DFT results

ZnCd3Ge2Pb2As8 in C2 | r2SCAN meta-GGA | energy of formation -0.10 eV per atom
Zn2SiF8 in C2/m | DFT-LDA (remark: doubtful: it includes the strain energy of another functional's geometry) | energy of formation -2.84 eV per atom
ordered In0.125Ga0.875P in Amm2, neutral In-on-Ga antisite defect (InGa) (site 4 of 4), 32 atoms per supercell, pure elements as reference | PET-MAD-S 1.6 (machine-learned potential) | defect formation energy 0.63 eV
Pu2Pt2In in P4/mbm, (100) slab, film thickness 11.3 Å | DFT (PBEsol) (remark: not the ground state) | work function 3.22 eV
Hf3Zr3Co4Si6 in Amm2 | HSE12 | density of states within about 0.4 eV of the Fermi level 0.425 states/eV per atom
Hf3PtSe8 in C2/m, 2D sheet, 1 layer thick | HISS | calculated band gap 1.55 eV
Gd2O3, (0001) thin film, ca. 12 Å thick, outermost oxygen exchanged for sulfur | DFT (PBEsol) | largest spin moment on one atom 6.780 μB
Cu2ZnSiSSe3 in Cm, Ga substituting for Zn, 1 in 4 | HSE06 hybrid DFT (remark: doubtful: it includes the strain energy of another functional's geometry) | substitution energy 1.50 eV